{"compound": "Si3C5", "system": "sheet", "method": "PBEsol", "ionization energy [eV]": 4.9}
{"compound": "GaAlO3", "system": "Sn substitutional on Ga in a sheet, 1 in every 7 substituted", "method": "r2SCAN+rVV10", "remark": "doubtful", "work function [eV]": 7.3}
{"compound": "In2GaSb3 (1 0 0) surface", "space_group": "#119", "system": "6.9 Å thin film", "method": "PBE", "surface energy [J/m2]": 0.4}
{"compound": "K2PdCl6", "space_group": "Fm-3m", "system": "(111) surface, 11.5 Å film", "method": "HSE06@PBE", "ionization energy [eV]": 7.9}
{"compound": "zinc blende indium monoantimonide (1 1 0) surface", "space_group": "#216", "system": "13.9 Å thin film", "method": "PBEsol", "electron affinity [eV]": 4.0, "measured": "electron affinity 4.59 eV (single crystal, (110) face, photoelectric threshold minus gap)"}
{"compound": "Ga2GeSiO7", "space_group": "Cm", "system": "(010) surface, 8.1 Å film", "method": "r2SCAN+D3(BJ)", "surface energy [J/m2]": 1.7}
{"compound": "LaBi2O4Cl", "space_group": "#123", "system": "neutral Cl self-interstitial, vs. pure elements, 32 atoms/cell", "method": "PBEsol+D3(BJ)", "remark": "doubtful: it includes the strain energy of another functional's geometry", "formation energy [eV]": 1.9}
{"compound": "W4TeSe7", "system": "sheet", "method": "PBE", "remark": "doubtful: it includes the strain energy of another functional's geometry", "energy of mixing from WTe2 and WSe2 as such sheets [meV/atom]": -2.873}
{"compound": "In3P2As", "space_group": "#156", "system": "Zn substitutional on In (next to 1 As and 3 P), 1 in every 12 substituted", "method": "revPBE", "remark": "doubtful: it includes the strain energy of another functional's geometry", "substitution energy [eV]": 0.6}
{"compound": "BiSbSe3", "space_group": "#160", "method": "MACE-MPA-0 (machine-learned potential)", "remark": "doubtful: it includes the strain energy of another functional's geometry", "formation energy [eV/atom]": -0.3}
{"compound": "HfPdSi (0 0 1) surface", "space_group": "#62", "system": "11.4 Å thin film", "method": "PET-OMat-S (machine-learned potential)", "surface energy [J/m2]": 2.1}
{"compound": "GaAl2PAs2", "space_group": "#8", "system": "Se substitutional on P, 1 in every 6 substituted", "method": "PBEsol", "calculated widest gap near the Fermi level [eV]": 1.318, "calculated gap between filled and empty levels [eV]": 0.000}